Simulation summary

DFT-r2SCAN predicts that the calcium yttrium sulfide CaY2S4 in Cmcm, no. 63 has an EFG tensor eigenvalue V_zz for Ca of 2.91 ×10²¹ V/m², an asymmetry parameter of the electric field gradient at Ca of 0.44, a magnitude of the Ca quadrupole coupling constant of 2.87 MHz, a Ca NQR frequency ν_NQR (highest line) of 0.603 MHz, an EFG tensor eigenvalue V_zz for Y of -3.04 ×10²¹ V/m² and an asymmetry parameter of the electric field gradient at Y of 0.33.
DFT-r2SCAN predicts that the sodium protactinium niobium nitride Na3PaNb2N6 in C2/m, no. 12 has an energy above the ground-state hull of 49 meV per atom, a cohesive energy per atom of 5.36 eV atom⁻¹, a crystal density of 6.03 g cm⁻³ and a SOC-corrected formation energy of -1.105 eV atom⁻¹.
DFT-r2SCAN predicts that Mg3Ag2Sn in P4/mmm has a density of states at the Fermi level of 0.31 per eV per atom.
DFT-HSE06 predicts that the strontium manganese fluoride SrMnF6 in R-3m, no. 166 has a maximum magnitude of the atomic-sphere moment μ(Mn) of 2.52 μ_B.